Mg and Ti co-doped wurtzite AlN (8.33% and 8.33% of cation sites, respectively), (0001) film, equibiaxial strain +3%, one SQS realization, cell contents Al40Mg4Ti4N48 by r2SCAN+rVV10 → volume per cation site 22.08 Å³, c/a ratio 1.497, mean internal parameter u 0.3963, mean in-plane stress (positive if tensile) 11.1 GPa
wurtzite GaN with B on 16.7% of the cation sites, (0001) film at -3% biaxial strain, one quasi-random Ga40B8N48 cell, lowest unconstrained path found for polarization reversal in 48 formula units by r2SCAN+rVV10 → volume per cation site (at the transition state) 20.29 Å³, c/a ratio (at the transition state) 1.774, calculated band gap (at the transition state) 2.78 eV
Hf0.5Zr0.5O2:Ti (Pca2₁, Ti on 6.25% of cation sites), (111) film with εxx = εyy = +3% in the film plane, one Hf15Zr15Ti2O64 SQS supercell, homogeneous reversal, former spacer layers carrying the polarization afterwards and former polar layers acting as spacers by r2SCAN+rVV10 (remark: another path to the same state is lower) → volume per cation site (at the transition state) 35.61 Å³, calculated band gap (at the transition state) 3.79 eV
magnesium-doped Hf0.5Zr0.5O2 in the polar Pca2_1 phase, Mg on 3.12% of cation sites with compensating V_O on 1.56% of O sites, (001) thin film, in-plane biaxial strain +2%, one Zr16Hf15MgO63 quasirandom supercell, homogeneous ferroelectric switching along the Pbcm path in which O²⁻ penetrates the cation planes by r2SCAN+rVV10 → volume per cation site (at the transition state) 33.42 Å³, calculated band gap (at the transition state) 3.64 eV